DFT results

Within AM05, TaNb₂Pt₃Al₆ in Cmmm, orthorhombic (remark: doubtful: the cell and its end members may not have kept one structure) is found to have an energy of mixing from NbPtAl2 and TaPtAl2 in the P4/mmm structure of 0.935 meV/atom.